First-principles data

We ran PBEsol on Rb2BiSbO4 (C2) and found that its E_form is -1.45 eV atom⁻¹.
When BaN6 (barium diazide) (Fddd, No. 70) is calculated with optPBE-vdW, the E_form is -0.29 eV atom⁻¹. When BaN6 (P21/m) is measured, the formation enthalpy is -22.2 kJ/mol (298 K).
When Nb4CN3 (Amm2, No. 38) is calculated with AM05, the E_form is -1.19 eV atom⁻¹.
When CdAsP (P3m1) is calculated with PBEsol, the E_form is 0.11 eV atom⁻¹.